Simulation summary

formula  system  theory  result
second intermediate in the aqueous cleavage of the Si-Si bond of Si(OH)3-Si(OH)3 (a cluster model of silicon) by OH⁻  3 further explicit waters, etchant at 1 mol/L, associative path; at this point: with the bond broken and a new group on the center  ωB97M-V/SMD//B3LYP-D4  intrinsic atomic orbital partial charge on the central silicon atom 1.92 e; IAO-derived partial atomic charge on the Si being displaced 0.80 e
second intermediate in the aqueous cleavage of the Si-Si bond of SiH(SiH3)(OH)-SiH3 (a cluster model of silicon) by F⁻ with NH4⁺  3 further explicit waters, etchant at 1 mol/L, its parts already together, associative path; at this point: with the bond broken and a new group on the center  ωB97M-V/SMD//B3LYP-D4  intrinsic atomic orbital partial charge on the central silicon atom 1.26 e; IAO-derived partial atomic charge on the Si being displaced -0.25 e; Wiberg bond order of the new Si–F bond 0.58
second intermediate in the aqueous cleavage of the Si-Si bond of SiH3-SiH3 (a cluster model of silicon) by OH⁻  4 further explicit waters, etchant at 1 mol/L, associative path; at this point: with the bond broken and a new group on the center  ωB97M-V/SMD//B3LYP-D4  intrinsic atomic orbital partial charge on the central silicon atom 1.01 e; IAO-derived partial atomic charge on the Si being displaced -0.23 e; Wiberg bond order of the new Si–O bond 0.75
third transition state in the aqueous cleavage of the Si-Ge bond of SiH(GeH3)2-GeH3 (a cluster model of SiGe) by F⁻ with NH4⁺  3 further explicit waters, etchant at 1 mol/L, its parts already together, associative path; at this point: Si-O forms and H transfer  ωB97M-V/SMD//B3LYP-D4  intrinsic atomic orbital partial charge on the central silicon atom 0.77 e; IAO-derived partial atomic charge on the Ge being displaced -0.15 e; WBI of the forming Si–O bond 0.35